DFT results

Task: estimate the r2SCAN (VASP) result for O$_2$ on (111)-oriented rhodium strained by -2%, with an oxygen adlayer of 3/4 monolayer.
Answer: O2 dissociation barrier 1.09 eV, O2 dissociative adsorption energy -0.04 eV and work function before O2 arrives 6.59 eV

Task: estimate the PET-MAD (a learned potential) result for Si migration along the Si⁰–Si²⁺–O path at the Si(001)/SiO$_2$ interface (model A, entry 11, Si–Si = 2.33 Å, ∠Si–O–Si = 138°).
Answer: formation energy relative to the atom in crystalline Si 3.35 eV

Task: estimate the r2SCAN (our DFT code, on a learned potential's structure, mesh ang: 32) result for the Mo Σ5(210) grain boundary with substitutional C at the tight site.
Answer: segregation energy per defect -2.41 eV

Q: What does the mean of r2SCAN and BEEF-vdW give for the O adlayer formed by exposing a monolayer of Ru on Pt(111) to 300 langmuir of O$_2$ at 600 K?
A: The adsorption energy of the last O atoms is -2.01 eV and the mean O adsorption energy is -2.58 eV.

Q: What does kinetic Monte Carlo on the mean of r2SCAN and BEEF-vdW give for O-covered Ru(0001) prepared by dosing 3 L of O$_2$ at 350 K?
A: The oxygen coverage is 0.28 ML.

Q: What does DFT (r2SCAN) give for In_Si at the a-Ti$_{0.62}$(Si,Ge)0.38/Si$_{0.5}$Ge$_{0.5}$ contact (sample 3, plane 1, site 1, neighbors: 3 Ti, 2 Ge, 1 Si)?
A: The volume added by the dopant is 7.97 Å³, the energy left once the dopant is taken out is 0.00015 eV and the volume change left once the dopant is taken out, in size is 0.25 Å³.

Task: estimate the HSE06 with spin–orbit coupling result for the P impurity occupying Si site 13 in the amorphous Ti$_{0.50}$Si$_{0.50}$ contact film on Si (sample 8, neighbouring atoms: 6 Ti and 1 Si).
Answer: segregation energy from the bulk -1.48 eV and shift of the electron barrier -0.01 eV

Q: What does LDA (SIESTA, on a learned potential's structure, single-ζ, transmission mesh ang: 130) give for a Σ17(410) grain boundary in Cu with S in hole 1?
A: The specific resistance is 0.695 fΩ m².

Task: estimate the DFT (r2SCAN) result for a Σ19(116) grain boundary in Mo with O in hole 2.
Answer: segregation energy per defect -2.37 eV, boundary energy 0.91 J/m², excess volume 0.385 Å and specific resistance 0.926 fΩ m²

Task: estimate the r2SCAN (VASP, free layers: 3, k points: 12, layers: 7) result for the O/Re(0001) system at an applied strain of -2%.
Answer: O adsorption energy at 1/4 ML -3.52 eV and O adsorption energy from 1/4 to 1/2 ML -3.49 eV

Q: What does DFT (r2SCAN) give for a Σ3(111) grain boundary in Cu with its tight atom taken out, in a 4-fold cell?
A: The excess volume is 0.350 Å and the specific resistance is 0.185 fΩ m².

Q: What does CCSD(T) at the basis limit give for the molecule with the structural formula F$_3$Si-OCH$_3$?
A: The Si-O bond energy is 5.572 eV, the reaction energy with an F atom is -1.609 eV and the reaction energy with a CF radical is -3.249 eV.

Task: estimate the the mean of r2SCAN and BEEF-vdW result for O adsorbed on monolayer Ti on Tc(0001) under +4% strain.
Answer: O adsorption energy at 1/4 ML -6.61 eV and energy of swapping the top two layers under oxygen 0.78 eV/atom

Task: estimate the RPA (VASP, free layers: 2, layers: 4) result for chemisorbed O on 1 ML of Pt on Cu-covered Pd(111).
Answer: O adsorption energy at 1/4 ML -0.82 eV and O adsorption energy from 1/4 to 1/2 ML -0.04 eV

Task: estimate the r2SCAN (VASP) result for oxygen on a monolayer of Os on Au(111) at -3% strain.
Answer: O adsorption energy at 1/4 ML -3.82 eV

Q: What does HSE06 (VASP, free layers: 2, layers: 4) give for the O/Nb(110) system at an applied strain of +2%?
A: The O adsorption energy at 1/4 ML is -5.09 eV and the change in work function at 1/4 ML is -0.26 eV.

Q: What does DFT (r2SCAN) give for a Σ9(221) grain boundary in Ir with P at interstitial site 1?
A: The segregation energy per defect is -1.88 eV, the boundary energy is -0.0800 J/m² and the excess volume is 0.664 Å.

Q: What does HSE06 with spin–orbit coupling give for P for Si in plane 4 (site 1, with 3 Ge and 1 Si as neighbours) at a contact of amorphous Ti0.50(Si,Ge)0.50 on Si0.5Ge0.5, sample 7?
A: The segregation energy from the bulk is -0.58 eV and the shift of the electron barrier is -1.21 eV.

Task: estimate the r2SCAN (our DFT code, free layers: 3, k points: 12, layers: 7) result for oxygen on a monolayer of Pd on Ir on Rh(111) at +1% strain.
Answer: O adsorption energy at 1/4 ML -1.21 eV

Task: estimate the DFT (r2SCAN) result for As substituting for Si in plane 4 (site 1, 4 Si neighbors) at the a-Co$_{0.50}$Si$_{0.50}$/Si interface, sample 1.
Answer: volume added by the dopant 1.41 Å³, energy left once the dopant is taken out 0.00060 eV and volume change left once the dopant is taken out, in size 0.19 Å³

Q: What does r2SCAN (VASP, four layers) give for oxygen on a monolayer of Ru on Rh(111) at +0.7% strain?
A: The O adsorption energy from 1/2 to 1 ML is -1.94 eV.

Task: estimate the PET-MAD (a learned potential) result for a (20-21) grain boundary in Ru with O in hole 2.
Answer: segregation energy per defect -0.96 eV and excess volume 0.336 Å

Q: What does HSE06 (VASP, unrelaxed, k points: 2) give for a-Ti$_{0.50}$(Si,Ge)0.50/Si$_{0.5}$Ge$_{0.5}$ contact sample 9 with Ga incorporated on Ge site 4 (layer 1, neighbouring atoms: 3 Ti, 2 Ge, 1 Si)?
A: The segregation energy from the bulk is -0.73 eV and the shift of the electron barrier is 0.233 eV.

Task: estimate the MP2 (PySCF) result for the InCl insertion step at the H$_3$Si–SiH$_3$ bond.
Answer: singlet-triplet gap of the attacker 343.40 kJ/mol